Crystal	Space group	System	Method	Result
Li2PO2N	No. 36	(100) facet	r²SCAN+rVV10	semilocal electron affinity χ = E_vac − EC -1.24 eV; E_vac − E_VBM (semilocal DFT) 5.29 eV
AgGa5O8	No. 216	-	r²SCAN+rVV10	density 6.43 g/cm^3; E_hull (compound itself excluded from the hull) 154 meV/atom; E_coh 4.74 eV per atom; density of states at the Fermi level 0.04 per eV per atom